First-principles data

When zirconium-site scandium in m-O$_2$Zr is calculated with PBE0, the acceptor ionization energy (0/−) is 0.97 eV.
When a (0 1 1) slab of F$_7$Sb$_2$ [P2$_1$/m] (terminated by a half-occupied layer of F, with a half-occupied layer of F and F beneath, from the bulk band edges) is calculated with r2SCAN+rVV10, the E$_{vac}$ − E$_{VBM}$ is 8.7 eV.